Computed values

Task: estimate the r²SCAN result for a (001) film of MgRhZn (about 14 Å thick (on the ordered crystal's own axes)).
Answer: work function 3.84 eV

Q: What does r²SCAN+rVV10 give for substitutional Mg on the Pt site (MgPt) in 1T-PtSe2 (space group #164) (dopant: Mg, 16.7%)?
A: The density of states within about 0.4 eV of the Fermi level is 0.299 states/eV per atom.

Q: What does PBEsol give for the (11-20) surface of pilsenite (Bi4Te3) (space group R-3m) (6.7 Å film)?
A: The surface energy is 0.46 J/m2.

Q: What does PBEsol give for the Ga2BN3(100) surface (space group #44) (8.8-Å-thick slab)?
A: The surface energy is 1.55 J/m2.